Computed values

monoclinic C$_{3}$NSi$_{2}$Ti$_{8}$ in Cm
functional: HSE
atomic volume: 12.3 A^3/atom